{"compound": "polar Pca2_1 Hf₀.₅Zr₀.₅O₂(001) slab between two RuAl(110) electrodes held at the same potential", "system": "8 cation planes thick, ordered alloy, CsCl-type RuAl strained to fit the film, abrupt single-domain model, polarization counted from cubic fluorite, with 1/2 O removed for each outermost cation at its top interface, polarized away from the top interface", "method": "r2SCAN+rVV10", "remark": "not checked against measurements", "shift of the top interface's electron barrier from the stoichiometric interface's [eV]": -0.21}